{"compound": "decomposition of surface-bound SiI3CH3 to surface-bound CH3 and SiI3 on silicon-terminated Mo3Si(110)", "method": "RPBE//rev-vdW-DF2", "E_a from the adsorbed reactant [eV]": 1.79, "apparent activation energy relative to the gas-phase reactant [eV]": 1.28}
{"compound": "the reaction CH3NC(CH3)N* → CH3CNCH3* + N* on Sc/Si-terminated ScSi(010) (axes c < a < b)", "method": "rev-vdW-DF2", "remark": "the program warned about an electronic state", "C-N bond length in the transition state (breaking bond) [Å]": 1.95, "ν‡ (magnitude of the imaginary frequency, fixed slab) [cm^-1]": 349, "total net Bader charge of the adsorbed species in the TS geometry [e]": -2.48, "ZPVE correction to the forward barrier height [eV]": -0.08}
{"compound": "Σ59 (7-13)[11-2] symmetric tilt grain boundary in rock-salt MgO", "method": "DFT (PBEsol)", "remark": "not checked against measurements", "specific grain boundary energy [J/m^2]": 2.162}
{"compound": "Zr at the Σ5 (001) twist grain boundary in fcc Cu", "system": "one impurity atom per 0.64 nm²", "method": "r2SCAN meta-GGA", "remark": "not checked against measurements", "segregation energy to the free surface, referenced to a substitutional solute in bulk Cu, most favourable site on either fracture surface (negative favours segregation) [eV]": -0.38}
{"compound": "amorphous Ga-Zn oxide (Ga:Zn = 1:2)", "system": "O atom (bonded to 1 Ga and 3 Zn; 3.05 Å from the defect) at interstitial H (charge +1; as a hydroxyl; nearest metals Zn at 2.3 Å, Ga at 2.4 Å, Ga at 2.8 Å, Zn at 3.0 Å and Zn at 3.1 Å)", "method": "r2SCAN meta-GGA", "remark": "not checked against measurements; a learned potential made the glass; includes a lasting rearrangement of the glass; without the cell's charged background, about 0.2 eV higher per unit of positive charge; with the core hole its sign may differ", "initial-state contribution to the O 1s binding energy shift from the average over O atoms in the defect-free film [eV]": -0.06, "initial-state ΔBE(O 1s) vs. the same atom without the defect [eV]": 0.04}
{"compound": "romarchite (SnO)", "system": "Co_i", "method": "r2SCAN+rVV10", "Bader charge of the Co atom in charge state +1 [e]": 0.13}
{"compound": "Σ59 (553)[1-10] symmetrical tilt grain boundary in face-centered cubic silver", "method": "DFT (PBEsol)", "remark": "the same calculation in r2SCAN missed its lab check", "specific grain boundary energy [J/m^2]": 0.577}
{"compound": "w-AlN", "system": "H_i–H_i, ground-state configuration in each charge state", "method": "r2SCAN meta-GGA", "remark": "the pair may not be bound; not checked against measurements", "ε(2+/0) − E_v [eV]": 1.68, "pressure coefficient of the (+2/0) charge transition level with respect to the valence band edge [meV/GPa]": -15, "pressure derivative of the (+2/0) level depth below the conduction-band minimum [meV/GPa]": 57}
{"compound": "gaseous CaBr", "system": "name: calcium monobromide", "method": "ωB97M-V without VV10//ωB97X-D3(BJ)", "total dipole moment [D]": 4.35}
{"compound": "W_Si at the (112)[1-10] symmetric tilt grain boundary in C11b WSi2", "system": "antisite coverage of 1 atom per 0.82 nm²", "method": "r2SCAN meta-GGA", "remark": "not checked against measurements", "ΔW_sep per antisite atom (Rice-Wang, negative for embrittlement), antisite atom in its lowest-energy site on either fracture surface [eV]": 0.18, "change in W_sep per unit area, antisite at its most stable site on whichever fracture surface it prefers [J/m^2]": 0.04, "free-surface segregation energy of an antisite atom in WSi2, segregated to its energetically preferred site on either fracture surface (negative if bound) [eV]": -2.59}
{"compound": "Al(CH3)ClF adsorbed on the Al/Rh-terminated RhAl(110) surface", "method": "detailed balance with unit sticking on rev-vdW-DF2", "remark": "this method missed its lab check on binding energies; some starts fell apart, so it may be short-lived", "log10(k_des/s⁻¹) at 200 °C": -1.8, "log10(k_des/s⁻¹) at 300 °C": 1.6, "log10(k_des/s⁻¹) at 400 °C": 3.9}
{"compound": "Hg", "space_group": "R-3m", "system": "r2SCAN structure", "method": "LAK", "remark": "the lattice has imaginary phonons at 295 K in one or more functionals", "ρ₀λ product along a (constant mean free path approximation) [×10⁻¹⁶ Ω m²]": 15.7, "ρ₀λ product along c (constant mean free path approximation) [×10⁻¹⁶ Ω m²]": 11.3, "ρλ product (constant mean free path, from the direction-averaged conductivity) [×10⁻¹⁶ Ω m²]": 13.9}
{"compound": "Ir(111) with one fcc-bound O atom per four top-layer Ir atoms (2×2 periodicity)", "system": "C atom (bonded to 3 H and N; one of 6 alike) of intact adsorbed SiH(NMe2)3, adsorbed at an areal density of 0.98/nm²", "method": "RPBE ΔSCF on r2SCAN+rVV10 geometries", "remark": "not checked against measurements; at best metastable, as a reacted form is lower", "C 1s core-level shift relative to C bonded to 3 H and N in gas-phase SiH(NMe2)3, with the work function of the adsorbate-free surface added [eV]": -0.32}
{"compound": "Mg at the Σ3(112)[1-10] symmetric tilt GB in fcc Al", "system": "solute in place of Al, solute density per area 5.12 nm⁻²", "method": "LAK + Landauer transport", "remark": "the same calculation in r2SCAN missed its lab check on pure metals' clean boundaries; the solute changed the boundary's structure; may not be converged", "solute-induced increase in specific grain boundary resistance [fΩ m²]": 0.010, "AR [fΩ m²]": 0.361, "average electron reflection coefficient [%]": 33.4, "Landauer G/A [×10¹⁵ S/m²]": 0.9243}
{"compound": "rutile GeO2", "space_group": "P42/mnm", "system": "v_O–N_O, charge +2, spin 1/2, about C2v symmetry, nucleus: Ge with 5 O at 1.85 to 1.87 Å and 1 N at 2.11 Å, 2.11 Å from the atom with the most spin", "method": "DD-PBE0 on HSE06 geometries", "e²qQ/h of ⁷³Ge [MHz]": 20.6, "Voronoi spin population of the atom [electrons]": -0.006}
{"compound": "Hf0.5Zr0.5O2:Ti (Pca2₁, Ti on 9.38% of cation sites)", "system": "zero stress, single Zr15Hf14Ti3O64 SQS, lowest-energy unconstrained switching path found, 32 f.u. reversed", "method": "r2SCAN meta-GGA", "remark": "not checked against measurements; may be too low; the saddle is unconfirmed", "polarisation switching barrier [meV per formula unit]": 29.4}